Simulation summary

When the gas-phase dissociation NEtMe2 → NMe2 + C2H5 (parent molecule: ethyldimethylamine) is calculated with CCSD(T)//ωB97X-D3(BJ) (remark: not checked against measurements), the bond strength (BDE, 0 K) is 3.31 eV. We ran B2GP-PLYP-D3(BJ)//ωB97X-D3(BJ) on the gas-phase dissociation InMe3(OH2) → InMe2(OH2) + CH3 (remark: not checked against measurements) and found that its bond strength (BDE, 0 K) is 2.73 eV. When TeOCl → TeCl + O (gas phase) is calculated with ωB97M-V//ωB97X-D3(BJ) (remark: not checked against measurements), the bond strength (BDE, 0 K) is 3.46 eV. When the gas-phase dissociation (SiMeCl2)2 → CH3SiCl2SiCl2 + CH3 (parent molecule: 1,1,2,2-tetrachloro-1,2-dimethyldisilane) is calculated with CCSD(T)//ωB97X-D3(BJ) (remark: not checked against measurements), the bond strength (BDE, 0 K) is 3.85 eV. We ran CCSD(T)//ωB97X-D3(BJ) on TaCl4 → TaCl3 + Cl (gas phase) (remark: not checked against measurements; a ground state's spin is unsure) and found that its bond strength (BDE, 0 K) is 4.26 eV. When SnH2(C2H4) → SnH2 + C2H4 (gas phase) is calculated with r2SCAN-D4//ωB97X-D3(BJ) (remark: not checked against measurements), the bond strength (BDE, 0 K) is 0.68 eV. When the gas-phase dissociation InCl2(Me-amd) → InCl(Me-amd) + Cl (Me-amd: N,N'-dimethylacetamidinato) is calculated with r2SCAN-D4//ωB97X-D3(BJ) (remark: not checked against measurements), the bond strength (BDE, 0 K) is 3.97 eV. When the gas-phase dissociation WCl3(NH2) → WCl2(NH2) + Cl is calculated with PBE0-D3(BJ)//ωB97X-D3(BJ) (remark: not checked against measurements), the bond strength (BDE, 0 K) is 3.76 eV. When the gas-phase dissociation BMe(OH2) → B(OH2) + CH3 is calculated with CCSD(T)//ωB97X-D3(BJ) (remark: not checked against measurements), the bond strength (BDE, 0 K) is 3.91 eV. We ran ωB97M-V//ωB97X-D3(BJ) on Bi(OH)3 → Bi(OH)2 + OH (gas phase) (remark: not checked against measurements) and found that its bond strength (BDE, 0 K) is 3.35 eV. When ZrF(NH2) → Zr(NH2) + F (gas phase) is calculated with CCSD(T)//ωB97X-D3(BJ) (remark: not checked against measurements; a ground state's spin is unsure), the bond strength (BDE, 0 K) is 6.54 eV. We ran PBE0-D3(BJ)//ωB97X-D3(BJ) on IrF2(NH2) → IrF2 + NH2 (gas phase) (remark: not checked against measurements) and found that its bond strength (BDE, 0 K) is 2.64 eV. When Si(O)H → SiH + O (gas phase) is calculated with CCSD(T)//ωB97X-D3(BJ) (remark: not checked against measurements), the bond strength (BDE, 0 K) is 5.96 eV. We ran B2GP-PLYP-D3(BJ)//ωB97X-D3(BJ) on the gas-phase dissociation IrCp(CO)(PF3) → Ir(CO)(PF3) + Cp (remark: not checked against measurements) and found that its bond strength (BDE, 0 K) is 4.61 eV. When SnF3(OH) → SnF3 + OH (gas phase) is calculated with r2SCAN-D4//ωB97X-D3(BJ) (remark: not checked against measurements), the bond strength (BDE, 0 K) is 3.46 eV. We ran CCSD(T)//ωB97X-D3(BJ) on Si(SiH3)Cl → Si(SiH3) + Cl (gas phase) (remark: not checked against measurements) and found that its bond strength (BDE, 0 K) is 4.27 eV.